At the RPBE-D3//r2SCAN+rVV10 level, MeOH adsorbed on bare anatase TiO2(001) (coverage 0.78 per nm², reacted: split into CH3O (on Ti) and H (on O), 1 O-H bond opened) (remark: the real surface's reconstruction is left out; the surface is metastable, as it has a lower form; other products may be lower) shows an energy of reactive adsorption from the gas phase, negative for exothermic adsorption of -1.98 eV.
At the r2SCAN+rVV10 level, I-adsorbed InP(110) (θ = 2.7 I/nm², initially adsorbate-free surface) (1.47 nm² cell) (remark: a rebuilt layer, which a real surface needn't reach) shows a mean net atomic charge (Bader) before modification, surface In that gains 1 added I neighbors of 0.90 e, a post-modification mean Bader charge of surface In bound to 1 added I of 0.96 e, a mean In–P back-bond length before modification, for back bonds that stay intact, surface In bonded to 1 of the added I of 2.538 Å and a mean interatomic distance along intact In–P back bonds in the modified surface, for surface In binding 1 added I of 2.531 Å.
At the LC-ωPBE-D3(BJ)/SMD//B3LYP-D4 level, the aqueous cleavage of the Si-O bond of Si(OH)2F-OSi(OH)3 (a cluster model of SiO2) by F⁻ (no further explicit waters, etchant at 1 mol/L, associative path) (remark: this method missed its lab check; the change with temperature is unreliable; with so few waters the barrier may be far off) shows a log₁₀(k_TST/s⁻¹) per bond (80 °C, [etchant] = 1 M) of 2.1.
At the r2SCAN+rVV10//rev-vdW-DF2 level, the elementary step CH₃CCHC(CH₃)O* → CH₃C(O)CHCCH₂* + H* at the Al/Ru-terminated (110) surface of RuAl (remark: not checked against measurements; the slab's lower magnetic state isn't used) shows a reaction energy relative to isolated adsorbed species, without coadsorbate interactions of -0.37 eV.